First-principles data

formula  space group  system  theory  lowest q = 0 optical phonon frequency ν_opt (minus sign if imaginary) [cm-1]
CuAu-I-type Ga2SbAs  -  -  DFT (LDA)  61.80
KBi4O6I  P6/mmm  -  DFT (LDA)  -81.82
NiPd  Pmmn  -  SevenNet-l3i5 (machine-learned potential)  109.1
1T-niobium diselenide  P-3m1  biaxial ε∥ = -3%, (0001) plane  rev-vdW-DF2  145.9
Re2Si  I4/mmm  -  DFT-PBEsol  164.8
SiSn  Pmma  -  DFT-PBEsol  -50.51
Al2Ni  I4/mmm  -  DFT-PBEsol  203.2
1T-TiTe2  P-3m1  on the lattice of ZrTe2  DFT (LDA)  96.80